DFT results

[Tersoff (force field)] Ge7Si (C2/m), +0.5% biaxial strain in the (001) plane: strain energy E_s = 0.624 meV atom⁻¹, ⟨σ_∥⟩ (tension positive) = 0.889 GPa